Formula	Symmetry	Case	Theory	Remark	Result
half-Heusler TaCoSn	-	substitutional aluminum impurity at the tin site, substituted fraction x = 1/8	GGA-PBEsol	doubtful	M_tot per cell 0.234 Bohr magnetons; max. atomic spin moment m_s 0.022 Bohr magnetons
orthorhombic MnFe2Co8Ni(010)	Cmm2, orthorhombic	10.5 Å thin film	PBEsol+DMFT	-	largest paramagnetic-state d-shell local moment at long times 2.615 Bohr magnetons; largest equal-time local magnetic moment of any d shell 3.028 Bohr magnetons
hexagonal Mg4IrPtAl2(11-20)	P-6m2, hexagonal	10.8 Å thin film	r²SCAN+SOC	doubtful: it includes the strain energy of another functional's geometry	surface energy γ 1.41 J/m²
orthorhombic B5N3P2	Imm2, orthorhombic	substitutional zinc impurity at the boron site (next to 4 N), substituted fraction x = 1/35	HSE	-	computed widest band gap in the vicinity of the Fermi level 0.771 eV; computed HOMO-LUMO energy gap ΔE_HL 0.000 eV
rhombohedral CaMgSc2Zn4(10-10)	R-3m, rhombohedral	6.8 Å thin film	HSE	-	DOS within ~0.2 eV of E_F 0.523 states/eV per atom
Ta4WMo	-	(110) film, about 9 Å thick, with Ti for the outermost W	HSE	-	work function φ 4.86 eV
SrIn2I4	C2/m	-	r²SCAN-L	-	CBM effective mass 0.79 m_0
Zr2VSe6	R-3	sheet, 1 layer	rVV10	-	DOS within ~0.2 eV of E_F 0.566 states/eV per atom; spin polarization near the Fermi level 84.92 %; max. atomic spin moment m_s 1.245 Bohr magnetons